Computed values

Compound, Symmetry, System, Functional, Remark, Result, measured
Ru3Ir2Ni2, R-3m, "+2% biaxial strain in the (10-10) plane, other dimensions held", DFT (r2SCAN), -, "density of states within about 0.2 eV of the Fermi level 1.284 states/eV per atom; mean in-plane stress, positive in tension 13.06 GPa", -
MoNi2Cu, I4/mmm, on the lattice of MoPd2Cu, DFT-PBEsol, -, density of states within about 0.2 eV of the Fermi level 1.305 states/eV per atom; mean Fermi velocity 1.685 10⁵ m/s; largest spin moment on one atom 0.000 μB, -
Ni3Ga, I4/mmm, -0.75% uniaxial strain along [110], AM05, "doubtful: the average over energy may be far from the value at the Fermi level itself, and can even change the other way", density of states within about 0.2 eV of the Fermi level 1.294 states/eV per atom, -
BaZnCdGa2, Imm2, -, hybrid DFT (HSE06), -, density of states within about 0.2 eV of the Fermi level 0.361 states/eV per atom; shear modulus (Hill average) 31.22 GPa; Young's modulus (Hill average) 76.14 GPa; Poisson's ratio (Hill average) 0.219; longitudinal speed of sound in a polycrystal 3.718 km/s; transverse speed of sound in a polycrystal 2.229 km/s, -
Hf5AlC2, P-6m2, -, MN12-SX, -, density of states within about 0.2 eV of the Fermi level 0.253 states/eV per atom, -
Cr2CdC, R3m, -, DFT (LDA), -, density of states within about 0.2 eV of the Fermi level 1.028 states/eV per atom; mean Fermi velocity 2.059 10⁵ m/s; spin polarisation near the Fermi level 4.38 %; largest spin moment on one atom 0.412 μB, -
Al3Te2Se2, C2/m, "+1.5% biaxial strain in the (100) plane, other dimensions held", WC, -, "density of states within about 0.2 eV of the Fermi level 0.225 states/eV per atom; energy relative to the unstrained cell 4.211 meV/atom; mean in-plane stress, positive in tension 1.792 GPa", -
B2 CoGa, Pm-3m, +1.2% uniaxial strain along [001], HISS, -, density of states within about 0.2 eV of the Fermi level 0.258 states/eV per atom; mean Fermi velocity 3.536 10⁵ m/s, -
CaIr2Pb7, I4/mmm, -, DFT (r2SCAN), -, density of states within about 0.2 eV of the Fermi level 0.515 states/eV per atom; shear modulus (Hill average) 15.66 GPa; Young's modulus (Hill average) 43.52 GPa; elastic constant C11 90.50 GPa; elastic constant C12 67.71 GPa; elastic constant C13 48.42 GPa, -
Zr2SnP, P63/mmc, -, DFT (LDA), -, density of states within about 0.2 eV of the Fermi level 0.712 states/eV per atom, -
ZnPd3, P63/mmc, on the lattice of MnPd3, DFT (r2SCAN), -, density of states within about 0.2 eV of the Fermi level 0.970 states/eV per atom; elastic constant C11 154.1 GPa; elastic constant C12 170.0 GPa; elastic constant C13 112.6 GPa; elastic constant C33 227.2 GPa; elastic constant C44 15.75 GPa, -
TaCo, Cmcm, -, DFT (r2SCAN), -, density of states within about 0.2 eV of the Fermi level 0.412 states/eV per atom; mean Fermi velocity 3.007 10⁵ m/s; shear modulus (Hill average) 99.83 GPa; Young's modulus (Hill average) 264.1 GPa; Poisson's ratio (Hill average) 0.323; longitudinal speed of sound in a polycrystal 5.189 km/s, -
Mo3Pt5, P4/mmm, -, DFT (r2SCAN), -, density of states within about 0.2 eV of the Fermi level 0.699 states/eV per atom; shear modulus (Hill average) 127.1 GPa; Young's modulus (Hill average) 330.8 GPa; elastic constant C11 529.1 GPa; elastic constant C12 104.0 GPa; elastic constant C13 195.2 GPa, -
W3Mo2Ru3, Pm, at 5 GPa, TM, -, density of states within about 0.2 eV of the Fermi level 0.979 states/eV per atom, -
ScCuZnAl, F-43m, -, DFT (LDA), -, density of states within about 0.2 eV of the Fermi level 0.278 states/eV per atom; mean Fermi velocity 8.175 10⁵ m/s, -
YB6, Pm-3m, +3% uniaxial strain along [111], DFT (r2SCAN), -, "density of states within about 0.2 eV of the Fermi level 0.115 states/eV per atom; energy relative to the unstrained cell 2.749 meV/atom; uniaxial stress, positive in tension 2.844 GPa", -
Ti6CrSb2, Amm2, at 9 GPa, r2SCAN-L, "doubtful: the average over energy may be far from the value at the Fermi level itself, and can even change the other way", density of states within about 0.2 eV of the Fermi level 1.044 states/eV per atom, -
Co5Al, P-62m, at 4 GPa, DFT (r2SCAN), -, density of states within about 0.2 eV of the Fermi level 0.665 states/eV per atom; spin polarisation near the Fermi level -57.33 %; largest spin moment on one atom 1.770 μB, -
MoCo2CuAl4, R-3m, -, DFT (r2SCAN), -, density of states within about 0.2 eV of the Fermi level 0.666 states/eV per atom, -
LiPt4PdSb, P4/mmm, -, SCAN, -, density of states within about 0.2 eV of the Fermi level 0.580 states/eV per atom, -
ScOs2, Fd-3m, -, hybrid DFT (HSE06), -, density of states within about 0.2 eV of the Fermi level 0.726 states/eV per atom, -
BaPb5, P6/mmm, on the lattice of BaSn5, DFT (LDA), doubtful, density of states within about 0.2 eV of the Fermi level 0.428 states/eV per atom, -
Fe5Co2Ni, R3m, +3.6% biaxial strain in the (0001) plane, hybrid DFT (HSE06), -, density of states within about 0.2 eV of the Fermi level 0.218 states/eV per atom; spin polarisation near the Fermi level 5.78 %; largest spin moment on one atom 3.308 μB, -
V2GaC MAX phase, -, -, AM05, -, density of states within about 0.2 eV of the Fermi level 0.564 states/eV per atom, -
anti-CdI2-type Ti2O, -, -, r2SCAN+SOC, -, density of states within about 0.2 eV of the Fermi level 0.322 states/eV per atom, -
WAs, I41md, on the lattice of WP, HISS+SOC, -, density of states within about 0.2 eV of the Fermi level 0.388 states/eV per atom; mean Fermi velocity 5.868 10⁵ m/s, -
L12 CoPt3, -, "+1% uniaxial strain along [001], other dimensions held", DFT (r2SCAN), -, density of states within about 0.2 eV of the Fermi level 0.806 states/eV per atom; mean Fermi velocity 4.182 10⁵ m/s; spin polarisation near the Fermi level -16.56 %; largest spin moment on one atom 2.216 μB, "unstrained CoPt3 (Cu3Au type, Pm-3m): ordered moment 1.64 μB (for Co, atomically ordered)"
MgMnSi, P4/nmm, -, MVS, -, density of states within about 0.2 eV of the Fermi level 0.544 states/eV per atom; spin polarisation near the Fermi level 1.91 %; largest spin moment on one atom 2.880 μB, -
Ba6InBiSb, P-6, -, TASK, -, density of states within about 0.2 eV of the Fermi level 0.681 states/eV per atom, -
RhCu5, Amm2, -, DFT-PBEsol, -, density of states within about 0.2 eV of the Fermi level 0.614 states/eV per atom; energy relative to the C2/m structure 18.25 meV/atom, -
VCl3, -, 2D slab, DFT-PBEsol, -, density of states within about 0.2 eV of the Fermi level 0.968 states/eV per atom; spin polarisation near the Fermi level 100 %; largest spin moment on one atom 1.667 μB, -
LuRuZn4, F-43m, -, DFT-PBEsol, -, density of states within about 0.2 eV of the Fermi level 0.612 states/eV per atom, -